DFT results

Crystal & Symmetry & System & Theory & Conduction-electron plasma energy [eV] \\
\hline
trigonal zinc acetylide & P-3m1 & wavelength: 633, thickness: 10 & r2SCAN, from the optical spectrum & 4.84 \\
ScNi4Au & F-43m & - & r2SCAN, from the optical spectrum & 3.35 \\
monoclinic hafnium tritelluride & P2_1/m & wavelength: 633, thickness: 10 & r2SCAN, from the optical spectrum & 3.55 \\
tetragonal Ba2PdO4 & I4/mmm & - & r2SCAN, from the optical spectrum & 3.06 \\
tetragonal Ba2BrF2 & P4/nmm & - & r2SCAN, from the optical spectrum & 1.60 \\
ScZr2Ru2Cu & P-3m1 & wavelength: 633, thickness: 10 & PBE, from the optical spectrum & 4.25 \\
SrGe3 & Pm-3m & wavelength: 532, thickness: 10 & PBEsol, from the optical spectrum & 4.95 \\
orthorhombic BaIrIn4 & Pmma & - & r2SCAN, from the optical spectrum & 3.34 \\
hexagonal LuCd2 & P6/mmm & - & r2SCAN+rVV10, from the optical spectrum & 6.11 \\
hexagonal YNiIn & P-62m & - & r2SCAN, from the optical spectrum & 3.79 \\
orthorhombic Na2Au & Cmcm & - & r2SCAN, from the optical spectrum & 3.83 \\
cubic Pd2Sb & Fm-3m & - & r2SCAN, from the optical spectrum & 7.18 \\
hexagonal CaAlSi & P-6m2 & - & r2SCAN, from the optical spectrum & 3.46 \\
cubic MgPtGe & F-43m & wavelength: 633, thickness: 10 & PBEsol, from the optical spectrum & 7.09 \\
tetragonal SrMgSbAs & P4/nmm & - & r2SCAN, from the optical spectrum & 4.54 \\
trigonal NiPo2 & P-3m1 & - & r2SCAN+rVV10, from the optical spectrum & 5.40 \\
tetragonal CaIr2In7 & I4/mmm & - & r2SCAN, from the optical spectrum & 5.35 \\
Nb2In7C & R3m & - & r2SCAN, from the optical spectrum & 5.03 \\
orthorhombic tantalum monoboride & Cmcm & - & r2SCAN, from the optical spectrum & 5.13 \\
hexagonal CaCuGe & P-6m2 & - & r2SCAN, from the optical spectrum & 5.26 \\
tetragonal Cs2Au & I4/mmm & - & r2SCAN+rVV10, from the optical spectrum & 2.15 \\
hexagonal BiNbS2 & P-6m2 & - & r2SCAN, from the optical spectrum & 5.25 \\
Hg3SbF6 & P-3m1 & - & r2SCAN+rVV10, from the optical spectrum & 5.35 \\
orthorhombic KPtSi & Pnma & wavelength: 633, thickness: 10 & PBEsol, from the optical spectrum & 3.12 \\
hexagonal In3TaSe2 & P-6m2 & - & r2SCAN+rVV10, from the optical spectrum & 5.37 \\
tetragonal CaTl2Pb & P4/mmm & wavelength: 633, thickness: 10 & PBEsol, from the optical spectrum & 7.35 \\
hexagonal Zr2Ni12P7 & P-6 & - & r2SCAN, from the optical spectrum & 1.62 \\
hexagonal ReIn3P2 & P-6m2 & - & r2SCAN+rVV10, from the optical spectrum & 5.93 \\
hexagonal CaCdPb & P-62m & - & r2SCAN, from the optical spectrum & 2.11 \\
Mg5HgGa3Al & R3m & - & r2SCAN, from the optical spectrum & 8.54 \\
tetragonal Ti2Pd2In & P4/mbm & - & r2SCAN, from the optical spectrum & 3.61 \\
rock-salt zinc telluride & - & - & r2SCAN+rVV10, from the optical spectrum & 4.88 \\